Simulation summary

Calculations on an N atom (bonded to 2 H and C, and to Ir of the surface) of intact adsorbed tBuNH2 on pristine Ir(111) (θ = 0.98 nm⁻²) with r2SCAN+rVV10 yield a d_N-H of 1.02 Å, a d_N-C of 1.51 Å, a N(adsorbate)-Ir(surface) bond distance of 2.17 Å and a height above the topmost non-hydrogen atom of the adsorbate-free surface of 2.3 Å.
Calculations on OH⁻-mediated Sc–N bond scission in the ScN model cluster ScF<sub>2</sub>(H<sub>2</sub>O)-NHSc(OH)<sub>2</sub>(H<sub>2</sub>O) in water (3 additional explicit water molecules, 1 M etchant, hydrolysis) with PBE0-D3(BJ)/SMD//B3LYP-D4 (remark: this method missed its lab check; includes the metal's uptake of water; the metal may hold too few waters; forms with a further bridge, which can be much lower, were left out) yield a Gibbs energy change ΔG for forming the prereaction complex from the separated reactants at 25 °C of -83.8 kJ/mol, a TS Gibbs energy relative to the separated reactants at 25 °C (Sc-N breaks, H transfers) of -34.4 kJ/mol and a ΔG<sub>PC</sub> relative to isolated reactants (T = 25 °C) of -139.0 kJ/mol.
With HSE06 ΔSCF on r2SCAN+rVV10 geometries, we obtain for an F atom (bonded to 2 Zn of the surface) of reacted XeF2 (split into FXe (on O) and F (on Zn)) on fluorinated ZnO(10-10) (wurtzite) with F at 11.9 per nm² (θ = 0.75 nm⁻²) (remark: not checked against measurements; the surface is metastable, as it has a lower form; other products may be lower) a F 1s XPS chemical shift referenced to the F atom bonded to Xe in the free XeF<sub>2</sub> molecule of -0.44 eV.
Calculations on an O atom (bonded to 4 Zn; 3.22 Å from the defect) at an O vacancy (charge 0; the missing O was bonded to 1 Ga and 3 Zn; nearest metals Zn at 1.5 Å, Zn at 1.6 Å, Zn at 1.6 Å, Ga at 2.6 Å and Zn at 3.2 Å) in amorphous ternary oxide containing gallium and zinc in a mole ratio of 1 to 5 with r2SCAN (remark: such values missed their lab check; a learned potential made the glass) yield a C_Q(¹⁷O) of -2.03 MHz and an asymmetry parameter η of the electric field gradient tensor of 0.82.
With RPBE on r2SCAN+rVV10 geometries, we obtain for one rhenium atom on an unsupported 1T-phase PtS<sub>2</sub> monolayer with one sulfur vacancy on the upper side (remark: the same calculation in r2SCAN+rVV10 missed its lab check; a lower state that displaces an atom of the sheet isn't counted; a site away from the opening is lower) a binding energy at the most stable site, relative to the free atom (positive = bound) of 3.70 eV.
Calculations on Ir substituting for As in arsenic selenide (space group C2/m) (Wyckoff letter i, multiplicity 4, bonded to 6 Se, mean bond length 2.68 Å) with r2SCAN+rVV10 yield a Q<sub>Bader</sub>(Ir), q = 0 of 0.29 e.
With HSE06 on r2SCAN geometries, we obtain for an In atom (bonded to 5 O; 2.89 Å from the defect) (the higher in coupling of 2 such) at interstitial H (charge -1; as H on metal; nearest metals In at 1.8 Å, Ga at 2.3 Å, In at 2.9 Å, In at 2.9 Å and In at 3.7 Å) in amorphous multicomponent oxide with In, Ga and Zn cations in a mole ratio of 10:1:1 (remark: such values missed their lab check, which had only other elements; a learned potential made the glass; usually not the lowest form at this charge; the sign means little, as η is near 1) a ¹¹⁵In quadrupolar coupling constant C_Q of -221 MHz.
Calculations on the reaction SiH2CH3* → SiH2* + CH3* (decomposition of an adsorbed fragment; the group's CH3 moves to a surface Si atom that is two bonds from its site, and its Si atom bonds to a surface Si atom that is bonded to its site) at two neighbouring rebonded atoms at a step's foot (Si-SiH2CH3 and Si-H) on otherwise clean, 2×1-reconstructed (001) face of silicon with rebonded steps of type SB (4.73 nm² slab cell) with r2SCAN+rVV10 (remark: not checked against measurements; a bare dimer is flat rather than buckled in some state; its electronic state is in doubt; the steps were kept buckled, though a level form with spins is lower in some methods) yield a reaction energy (negative = exothermic) of -0.73 eV and a reaction energy to the product at the most stable site found of -0.96 eV.